Calculations on a Cd dopant on a Zn site (Cd_Zn) (next to 2 Ni and 7 Zn) in NiZn6 (space group Cmcm) (substitution level 1/24) with r2SCAN+rVV10 yield a density of states within about 0.4 eV of the Fermi level of 0.249 states/eV per atom.
Calculations on CuSbSTe (space group C2/m) with rev-vdW-DF2 (remark: doubtful: the gap is so narrow that the bands may be inverted) yield a hole mass (harmonic mean over directions) of 0.133 m_e.
Calculations on a (11-20)-oriented surface of hexagonal perovskite RbCoCl3 (6.9 Å thin film) with HSE (remark: doubtful: the reference from which the result counts may be unsound) yield a surface energy of 0.11 J/m2.
With BEEF-vdW, we obtain for Bi substituting for Sb (site 2 of 2) in CaRhSb2 (space group R3m) (1 in 16) a density of states within about 0.4 eV of the Fermi level of 0.421 states/eV per atom.